First-principles data

Calculations on the 119Sn Mössbauer effect in Sc7Sn3C2 in #65 with DFT (r2SCAN) yield an average isomer shift relative to CaSnO3 or SnO2 of 1.72 mm/s.
With DFT (r2SCAN), we obtain for Rb4MgU3O12 in Im-3m an average Bader volume per Rb atom of 21.8 Å³, an average Bader volume per Mg atom of 5.9 Å³, an average Bader volume per U atom of 14.0 Å³ and an average Bader volume per O atom of 14.8 Å³.